Calculated properties

Calculations on a Co substitutional on Hf in monoclinic hafnium oxide (charge 0, spin 5/2, about C1 symmetry, nucleus: O with 1 Co at 2.11 Å and 3 Hf at 2.14 to 2.26 Å, 2.11 Å from the atom with the most spin) with r²SCAN on HSE06 geometries (remark: a lower, rearranged state exists) yield a ¹⁷O nuclear quadrupole coupling e²Qq/h of -1.72 MHz and a net spin within the atom's Voronoi cell of 0.127 electrons.